Crystal  System  Theory  Remark  Result
wurtzite aluminium nitride  complex of Hf at the Al position and Ge at the Al position (HfAl–GeAl), charge -2, atom: N with 3 Al at 1.78 to 1.95 Å and 1 Hf at 2.01 Å, 2.0 Å from the defect  HSE06 ΔSCF on r²SCAN geometries  such values missed their lab check  N 1s XPS chemical shift relative to the defect-free host -2.59 eV
periclase (magnesium monoxide)  complex of N at the O position and Al at the Mg position (NO–AlMg), charge 0, atom: N with 1 Al at 1.90 Å and 5 Mg at 2.07 to 2.14 Å, part of the defect  r²SCAN ΔSCF  such values missed their lab check  ΔE_B(N 1s) relative to N_O (q = -1) 1.02 eV; N 1s initial-state CLS vs. N_O (q = -1) 0.97 eV; final-state relaxation contribution to the N 1s BE shift (reference: N on the O sublattice at charge -1) 0.05 eV
uncovered (0001) face of ruthenium  N atom (in C2H6N; bonded to 2 C, and to 2 Ru of the surface) of the adsorbed product of the step Ta(NMe2)5 → Ta(NMe2)4* + NMe2*, coverage 0.99 per nm²  PBEsol ΔSCF on r²SCAN+rVV10 geometries  not checked against measurements; the product may have lower forms  core-level N 1s binding-energy shift (relative to N bonded to 2 C and Ta in gaseous Ta(NMe2)5, a mean over 5 such atoms, after adding the adsorbate-free surface's work function) 0.92 eV
hexagonal gallium mononitride  Cd at the Ga position (CdGa), charge -1, atom: N with 3 Ga at 1.89 to 1.90 Å and 1 Cd at 2.18 Å, 2.2 Å from the defect  PBEsol ΔSCF on r²SCAN geometries  such values missed their lab check  N 1s XPS chemical shift relative to the defect-free host -0.97 eV